First-principles data

an As vacancy near the interface of Al2O3 on As-terminated In0.5Ga0.5As(001), 3.8 Å into the In0.5Ga0.5As from interface 1, the upper As-terminated (001) face of In0.5Ga0.5As against Al2O3, at a site bonded to 2 Ga + 2 In by DFT-HSE06 (remark: one site in one model; one charge is only metastable; includes a wider rearrangement of the stack; this method missed its lab check; includes rebonding) => vertical charge transition level above the In0.5Ga0.5As VBM (charge +2 → +1) 0.54 eV, E_rel (q: +2 → +1, after the vertical transition) 1.23 eV, mass-weighted displacement ΔQ between charge states +2 and +1 61.8 amu^½ Å